formula  space group  system  method  remark  result
Ca2RhAuN  P4/mmm, tetragonal  -  PET-OMat-S (machine-learned potential)  without LO-TO splitting  highest-frequency Γ mode without LO–TO splitting 780 cm-1
Hf5Co3  P4/mmm, tetragonal  -  vdW-DF-cx  -  ΔEf -0.3 eV/atom
In2GaP2Bi  Cm, monoclinic  -  TASK  -  theoretical electronic band gap 0.0 eV
NaBO2  Cc  -  MACE-MPA-0 (machine-learned potential)  -  lowest zone-center optical phonon frequency (negative if imaginary) 61.86 cm-1
CdMg5S5Se  P3m1, trigonal  -  DFT-r2SCAN  -  ΔEf -1.5 eV/atom
HgZnSTe  I2_12_12_1, orthorhombic  uniaxial [001] strain of +1.5%  DD-r²SCANH  -  theoretical lowest direct bandgap 1.211 eV
Pb2CrSbO6  C2/m, monoclinic  -  optPBE-vdW  -  maximum spin magnetic moment on a single atom 2.741 μB
La4Pb3GeO4  I4mm, tetragonal  with the lattice vectors of La4SnPb3O4  DFT-r2SCAN  without LO-TO splitting  highest-frequency Γ mode without LO–TO splitting 495 cm-1
Ca4TaNbN6  C2, monoclinic  -  HISS  without LO-TO splitting  highest-frequency Γ mode without LO–TO splitting 702 cm-1
B3N2P  C222, orthorhombic  at 6 GPa  GFN1-xTB (tight binding)  -  theoretical lowest direct bandgap 3.559 eV
PbMnF6  R-3m, rhombohedral  -  vdW-DF-C09  -  maximum spin magnetic moment on a single atom 2.631 μB
VP4  C2/c, monoclinic  -2.4% biaxial strain parallel to (100), zero out-of-plane strain  DFT-r2SCAN  -  lowest zone-center optical phonon frequency (negative if imaginary) 164.1 cm-1
L12 VIr3  -  -  SG4  -  density of states N(E) averaged over approximately EF ± 0.4 eV 0.671 states/eV per atom
BaIn2Ga2  I4/mmm, tetragonal  -  HSEsol+SOC  -  theoretical electronic band gap 0.0 eV
Gd3GaO  P-4m2, tetragonal  -  SevenNet-l3i5 (machine-learned potential)  -  Debye temperature from elastic wave velocities 245.2 K
Mg6SeSTe4  C2/m, monoclinic  -  DFT-HSE06  -  theoretical lowest direct bandgap 1.182 eV